## intermediate in the aqueous oxidation of the Si-Si bond of Si(SiH3)(OH)F-SiH3 (a cluster model of silicon) by HO2⁻, 3 further explicit waters, etchant at 1 mol/L, multistep oxidation; at this point: adduct
B3LYP-D4/C-PCM results
Si-Si bond distance (bond to the leaving group): 2.368 Å

## second transition state in the aqueous oxidation of the Si-Si bond of SiH2(SiH3)-SiH3 (a cluster model of silicon) by ClO⁻, 3 further explicit waters, etchant at 1 mol/L, multistep oxidation; at this point: Si-O forms, Si-Si breaks and O-Cl breaks
B3LYP-D4/C-PCM results
Si-Si bond distance (bond to the leaving group): 2.407 Å
unsigned wavenumber of the imaginary mode: 217 cm-1

## first transition state in the aqueous oxidation of the Si-Si bond of SiF3-Si(SiH3)3 (a cluster model of silicon) by peracetic acid, 3 further explicit waters, etchant at 1 mol/L, multistep oxidation; at this point: Si-O forms and H transfer
B3LYP-D4/C-PCM results
Si-Si bond distance (bond to the leaving group): 2.333 Å
unsigned wavenumber of the imaginary mode: 228 cm-1
r(Si–O, forming): 2.117 Å
bond angle between the attacking and departing groups: 90 °

## gaseous Si(SiMe3)F2⁻, singlet, anion of: difluoro(trimethylsilyl)silicon
ωB97X-D3(BJ) results
separation between the silicon atoms: 2.410 Å
center-to-ligand Si-F separation: 1.693 Å
F-Si-F angle (at the central atom): 98 degrees
smallest F-Si-Si angle (at the central atom): 94 degrees
largest F-Si-Si angle (at the central atom): 95 degrees

## second intermediate in the aqueous cleavage of the Si-Si bond of Si(SiH3)F2-SiH3 (a cluster model of silicon) by water (helped by F⁻), 3 further explicit waters, etchant at 1 mol/L, associative path; at this point: with the bond broken and a new group on the center
B3LYP-D4/C-PCM results
Si-Si bond distance (bond to the leaving group): 4.224 Å
length of the new Si-O bond: 1.619 Å
new bond–leaving group bond angle: 91 °

## the intermediate in the aqueous oxidation of the Si-Si bond of Si(SiH3)(NH2)(OH)-SiH3 (a cluster model of silicon with nitrogen) by H2O2, 3 further explicit waters, etchant at 1 mol/L, multistep oxidation; at this point: adduct
B3LYP-D4/C-PCM results
Si-Si bond distance (bond to the leaving group): 2.362 Å

## second intermediate in the aqueous cleavage of the Si-Si bond of Si(OH)F2-SiH3 (a cluster model of silicon) by HF2⁻, 3 further explicit waters, etchant at 1 mol/L, associative path; at this point: adduct
B3LYP-D4/C-PCM results
Si-Si bond distance (bond to the leaving group): 2.375 Å

## first intermediate in the aqueous cleavage of the Si-Si bond of Si(SiH3)(PH2)(OH)-SiH3 (a cluster model of silicon with phosphorus) by F⁻, 3 further explicit waters, etchant at 1 mol/L, associative path; at this point: adduct
B3LYP-D4/C-PCM results
Si-Si bond distance (bond to the leaving group): 2.350 Å
length of the new Si-F bond: 1.847 Å
new bond–leaving group bond angle: 92 °

## the third transition state in the aqueous cleavage of the Si-Si bond of SiH2(OH)-SiH3 (a cluster model of silicon) by F⁻, 3 further explicit waters, etchant at 1 mol/L, associative path; at this point: H transfer
B3LYP-D4/C-PCM results
Si-Si bond distance (bond to the leaving group): 4.084 Å
unsigned wavenumber of the imaginary mode: 763 cm-1

## the intermediate in the aqueous oxidation of the Si-Si bond of SiH3-SiH3 (a cluster model of silicon) by H2O2 with F⁻, 3 further explicit waters, etchant at 1 mol/L, its parts already together, multistep oxidation; at this point: adduct
B3LYP-D4/C-PCM results
Si-Si bond distance (bond to the leaving group): 2.359 Å
length of the new Si-O bond: 2.009 Å
new bond–leaving group bond angle: 86 °

## the first transition state in the aqueous oxidation of the Si-Si bond of SiH2(OH)-SiH2SiH3 (a cluster model of silicon) by H2O2, 3 further explicit waters, etchant at 1 mol/L, multistep oxidation; at this point: Si-O forms and H transfer
B3LYP-D4/C-PCM results
Si-Si bond distance (bond to the leaving group): 2.372 Å
unsigned wavenumber of the imaginary mode: 276 cm-1
r(Si–O, forming): 1.989 Å
bond angle between the attacking and departing groups: 85 °

## first transition state in the aqueous cleavage of the Si-Si bond of Si(SiH3)2(OH)-SiH3 (a cluster model of silicon) by water (helped by ethylenediamine), 3 further explicit waters, etchant at 1 mol/L, associative path; at this point: Si-O forms and H transfer
B3LYP-D4/C-PCM results
Si-Si bond distance (bond to the leaving group): 2.348 Å
unsigned wavenumber of the imaginary mode: 682 cm-1
r(Si–O, forming): 2.665 Å
bond angle between the attacking and departing groups: 74 °